First-principles data

crystal	symmetry	functional	volume [Å³/atom]
KAlHf2O6	Amm2	PET-OMat-S (machine-learned potential)	14.2